crystal & symmetry & theory & remark & heat of formation [eV atom⁻¹] \\
\hline
triclinic Al$_6$N$_2$P$_2$SbAs & P1, triclinic & LDA & doubtful: it includes the strain energy of another functional's geometry & -0.68 \\